Within r2SCAN+rVV10, an F atom (bonded to Mo; 3.7 Å above the adsorbate-free surface's top heavy atom; one of 2 alike) of intact adsorbed MoF6 on pristine CoSi2(111) terminated by a complete Si–Co–Si triple layer (surface concentration Γ = 0.91 nm⁻²) (remark: partly dissociated, with a bond stretched by over 18%; at best metastable, as a reacted form is lower) is found to have a F–Mo bond length of 1.85 angstrom.
Within PBEsol on HSE06 geometries, the As_N–As_N complex in wurtzite GaN [P6_3mc, no. 186] (charge +1, spin 1/2, about Cs symmetry, nucleus: Ga with 3 N at 1.92 to 1.93 Å and 1 As at 2.29 Å, 2.29 Å from the atom with the most spin, mean of 2 alike) is found to have a ⁶⁹Ga quadrupole coupling constant of 17.4 MHz and a spin density integrated over the atom's Voronoi cell of 0.002 electrons.
Within HSE06-D3(BJ)//r2SCAN+rVV10 with a CCSD(T) cluster correction, the etch step (*Si)SiF3 + HF(g) + NH3(g) → *SiH + NH3(g) + SiF4(g) (HF breaking the last Si-Si back bond, with NH3 as the proton's relay; once the site has reacted with 2 HF) on Si(110), with one H on each top Si atom (1.25 nm² cell) (remark: r2SCAN+rVV10 missed its lab check on barriers) is found to have a forward barrier from the adsorbed state of 0.61 eV.
an O vacancy with 2 F added, near the interface between amorphous HfO2 and the amorphous SiO2 beneath it (model 2) (depth in a-HfO2 = 1.0 Å, relative to interface 1) was studied in HSE06 hybrid DFT (remark: one site in one model; not checked against measurements), where its Eb (positive = bound) vs. 2 isolated interstitial F atoms 6.0 Å into a-HfO2, EF at the CBM of a-HfO2 equals -0.81 eV.
Within LAK on r2SCAN geometries, an O atom (bonded to 1 In and 3 Zn; 3.69 Å from the defect) at interstitial H (charge -1; as a hydroxyl; nearest metals Zn at 2.3 Å, Zn at 2.7 Å, Zn at 2.7 Å, Ga at 2.8 Å and In at 2.8 Å) in amorphous In-Ga-Zn oxide (In:Ga:Zn = 1:1:4) (remark: such values missed their lab check; a learned potential made the glass; metals trap two of the electrons, and in HSE06 such forms are almost never as stable as charge +1; includes a lasting rearrangement of the glass) is found to have a ¹⁷O quadrupole coupling C_Q (eQV_zz/h) of -1.98 MHz.
Within DD-r2SCAN, a Cr_Zn center in zinc-blende ZnSe [F-43m, no. 216] (spin magnetic moments of 3 and 4 μB in charge states +1 and 0, respectively) (remark: such barriers missed their lab check, and real ones can be far lower) is found to have a Marcus electron-capture barrier, q = +1 of 2.37 eV and a Marcus barrier for hole capture in charge state 0 of 0.06 eV.
Within r2SCAN with HSE06 band edges, a Re_Sc center in cubic Sc2O3 [Ia-3, no. 206] (substitutional 8a site bonded to 6 O, mean bond length at the site 2.12 Å, chemical-potential limit that minimises the formation energy, μ_Re − μ_Re(elemental) = 0 eV, μ_Sc − μ_Sc(elemental) = -5.96 eV) (remark: not checked against measurements) is found to have a defect formation energy of the +3 charge state for EF at the valence band edge of -6.32 eV, a defect formation energy of the +2 charge state for EF at the valence band edge of -4.59 eV, a defect formation energy of the +1 charge state for EF at the valence band edge of -2.36 eV, a defect formation energy of the 0 charge state for EF at the valence band edge of 1.87 eV, a defect formation energy of the -1 charge state for EF at the valence band edge of 6.89 eV and a defect formation energy of the -2 charge state for EF at the valence band edge of 12.02 eV.
F replacing N near the interface between an Al2O3 overlayer and GaN(0001) (d = 6.2 Å into GaN, interface 1: Ga-polar GaN(0001)/Al2O3) was studied in TASK (remark: one site in one model; the same calculation in HSE06 missed its lab check), where its Et − Ev (+2/0), GaN equals 2.33 eV.
Within r2SCAN meta-GGA, hexagonal VSi2 (0001) [P6_222, no. 180] (C40 phase, slab thickness 19.0 Å, relaxed with 1×1 periodicity, interlayer distance at the cut 2.11 Å, V and Si exposed on each side, for the highest-lying surface Si) (remark: r2SCAN probably overstates the clean faces' magnetism) is found to have an out-of-plane displacement Δz from the bulk site (positive outward) of 0.05 angstrom, a magnitude of the lateral shift from the unrelaxed bulk position of 0.06 angstrom, a partial charge from Bader analysis of -0.42 e, a minimum Si-V distance of 2.509 angstrom and a site-resolved magnetic moment of 0.02 μ_B.
HBr on fluorinated bixbyite In2O3(111) (10.1 F/nm²) (coverage 0.56 × 10¹⁴ cm⁻², molecular state) was studied in rev-vdW-DF2//r2SCAN+rVV10 (remark: not checked against measurements; one of several forms of this termination; at best metastable, as a reacted form is lower in r2SCAN+rVV10), where its adsorption energy E_ads (negative = exothermic) equals -0.48 eV.
hexagonal Ti2AlN [P6_3/mmc, no. 194] (MAX phase, tensile loading along [2-1-10] under uniaxial-stress conditions) was studied in GGA-PBEsol (remark: the same calculation in r2SCAN missed its lab check; in r2SCAN an instability sets in before the peak), where its ideal tensile strength (first maximum of the true stress) equals 34.9 GPa.
The band of the O-C stretch of CH3 bonded to O (one mode per cell) at the reacting site before the step OMe* + H* → MeOH (earlier: MeOH dissociates at a bond to H) on clean Ru(0001) surface (A_cell = 1.0 nm²) was studied in GGA-PBEsol, where its mean bond distance of the stretching bonds equals 1.429 angstrom.
the first intermediate in the aqueous cleavage of the Si-Ge bond of SiH(GeH3)(OH)-GeH3 (a cluster model of SiGe) by F⁻ with NH4⁺ (3 further explicit waters, etchant at 1 mol/L, its parts already together, associative path; at this point: adduct) was studied in B3LYP-D4/C-PCM, where its r(Si–Ge_leaving) equals 2.399 angstrom, its length of the new Si-F bond equals 1.877 angstrom and its angle subtended at the central atom by the added group and the leaving group equals 86 deg.
Within RPBE, Ni solute substituting for Fe at the edge dislocation with Burgers vector 1/2⟨111⟩ in cubic Fe [Im-3m, no. 229] (1/2⟨111⟩(110) slip system, dislocation line along ⟨112⟩, one defect every 7.0 Å along the dislocation) (remark: functionals differ widely in iron) is found to have a m_Hirshfeld(Ni) in the bulk of 0.92 μ_B.
The Si_Al–Si_Al complex in α-Al2O3 [R-3c, no. 167] (charge +1, spin 1/2, about C1 symmetry, nucleus: Si with 6 O at 1.70 to 1.89 Å, part of the defect, 3.77 Å from the atom with the most spin) was studied in PBEsol on HSE06 geometries (remark: this charge is never the stable one), where its spin density integrated over the atom's Voronoi cell equals 0.008 electrons.
the reaction WOCl4* → WOCl3* + Cl* on Si-terminated tetragonal WSi2(112) precovered with 12.1 O per nm² (1.24 nm² cell) was studied in RPBE//rev-vdW-DF2 (remark: the surface itself rearranges; the layer rearranges into a higher form than its reference, and a lower one may exist; an adsorbed state may be short-lived; the barrier may be far too high, as the path may not begin at the reactant's lowest pose; may include a further rebuilding of the surface; a lower path, on which other bonds change too, may exist), where its Ea,rev (from separately adsorbed products) equals 0.94 eV.